Simulation summary

We ran DFT-r2SCAN on Ni3Ir2Zn2 (C2/m) and found that its distance between nearest zinc atoms is 2.54 Å, its d_NN(Ni–Ir) is 2.55 Å and its d_NN(Ni–Zn) is 2.57 Å.
We ran r2SCAN+rVV10 on NaPb2NpBr8 (P2/m) and found that its magnitude of the spin contribution to the neptunium magnetic moment in the presence of SOC is 3.63 μ_B and its spin contribution to the total magnetic moment with SOC is 3.88 μB per formula unit.
We ran DFT-r2SCAN on KBiIF3 (C2/m) and found that its convex hull distance ΔE_hull is 23 meV per atom, its cohesion energy is 3.48 eV/atom, its density is 5.26 g cm⁻³ and its ΔH_f (incl. SOC) is -2.218 eV/atom.
We ran DFT-r2SCAN on the 119Sn Mössbauer spectrum of V2SnC (R-3m) and found that its isomeric shift of Sn referred to CaSnO3 or SnO2 is 2.01 mm/s, its Mössbauer quadrupole splitting of tin is 2.29 mm/s, its V_zz at the Sn nucleus is -27.6 ×10²¹ V/m² and its asymmetry parameter η of the Sn EFG tensor is 0.00.